Calculated properties

## AsNi2SbZn2 (space group P4mm, tetragonal), neutral Sb vacancy (VSb), 24 atoms per supercell, pure elements as reference
DFT (LDA) results
remark: doubtful: it includes the strain energy of another functional's geometry
formation energy E_f: 1.8 eV

## breithauptite (NiSb) (space group P63/mmc), neutral Ni vacancy, 48-atom cell, Sb-rich
SevenNet-0 (machine-learned potential) results
formation energy E_f: -0.2 eV

## N3Sc2Y (space group Pmmm, orthorhombic), neutral Y antisite on the Sc site (YSc) (site 2 of 3), 24 atoms per supercell, pure elements as reference
MACE-MPA-0+D3(BJ) (machine-learned potential) results
formation energy E_f: 0.9 eV

## ordered Hf0.5Zr0.5Mo2 (space group F-43m, cubic), neutral Hf antisite on the Mo site (HfMo), 24 atoms per supercell, pure elements as reference
DFT-PBE results
formation energy E_f: 0.6 eV